## SnS2 (tin disulfide) [P63/mmc, No. 194]
r2SCAN+rVV10 results
step in the vacuum level across a free layer: 0.00 eV